Calculations on a neutral missing Cl atom (VCl) in Cs₂BrClF₂ [I4mm, tetragonal] (simulation box of 30 atoms) with HSE06 yield a theoretical ε(lowest unoccupied) − ε(highest occupied) of 2.678 eV, a total magnetization of the cell of 1 μB and a maximum atom-resolved spin moment of 0.520 μB.

Calculations on substitutional Se on the O site (SeO) (2-fold site) in CuSiO₃ [Pmma, orthorhombic] (1 of 18 replaced) with DD-RSH-CAM (remark: not the ground state) yield a theoretical ε(lowest unoccupied) − ε(highest occupied) of 5.683 eV, a total magnetization of the cell of 6 μB and a maximum atom-resolved spin moment of 0.891 μB.

With HSE06, we obtain for substitutional N on the O site (NO) (4-fold site) in Rb₂Li₂ThO₄ [C2/m, monoclinic] (1 of 16 replaced) a theoretical ε(lowest unoccupied) − ε(highest occupied) of 2.604 eV, a total magnetization of the cell of 1 μB and a maximum atom-resolved spin moment of 0.704 μB.

With optB88-vdW, we obtain for YAgPd6O8 [Pm-3] a theoretical ε(lowest unoccupied) − ε(highest occupied) of 0.000 eV.